PBEsol on HSE06 geometries run on monoclinic HfO2 (space group P2_1/c), F_i-Ti_Hf complex, charge -2, spin 1/2, about C1 symmetry, nucleus: Hf with 7 O at 2.06 to 2.24 Å, 3.37 Å from the atom with the most spin (remark: hardly checked against measurements for such a metal; the isotropic part lacks core polarization) finished: ¹⁷⁷Hf isotropic hyperfine parameter a_iso = 11.6 MHz, ¹⁷⁷Hf dipolar HFC A_dip (A∥ = A_iso + 2A_dip) = -0.30 MHz